Computed values

## tetragonal ordered Ge2.5Si0.5N4 (space group I-4), +1% biaxial strain in the (001) plane
DFT-PBEsol results
volume: 11.2 Å³/atom

## rhombohedral TaNbCSi (space group R3m)
DFT-PBEsol results
density of states within about 0.2 eV of the Fermi level: 0.664 states/eV per atom
mean Fermi velocity: 5.074 10⁵ m/s

## ReMoSe4, sheet
DFT (LDA) results
work function: 4.57 eV

## trigonal WSiC2 (space group P3m1), +2.25% biaxial strain in the (0001) plane
DFT-PBEsol results
lattice constant a: 3.159 Å
lattice constant c: 5.524 Å
density: 8.207 g/cm³
mean distance to the nearest neighbour: 1.951 Å
shortest distance from C to its first shell of neighbours: 1.911 Å
longest distance from C to its first shell of neighbours: 2.095 Å

## trigonal In3Pd3Cu2Au4 (space group P3m1)
DFT-r2SCAN results
formation energy: -0.03 eV/atom

## SiGe (space group Pmma), -1% biaxial strain in the (100) plane
DFT-PBEsol results
energy relative to the unstrained cell: 2.647 meV/atom

## trigonal SnVS4 (space group P3m1), -2.25% biaxial strain in the (0001) plane
PBE+D3(BJ) results
largest spin moment on one atom: 1.046 μB
energy relative to the unstrained cell: 11.40 meV/atom
mean in-plane stress, positive in tension: -4.101 GPa

## trigonal VMoS2Se2 (space group P3m1), -1.5% biaxial strain in the (0001) plane
PBE+D3(BJ) results
largest spin moment on one atom: 0.688 μB
energy relative to the unstrained cell: 6.225 meV/atom
mean in-plane stress, positive in tension: -3.548 GPa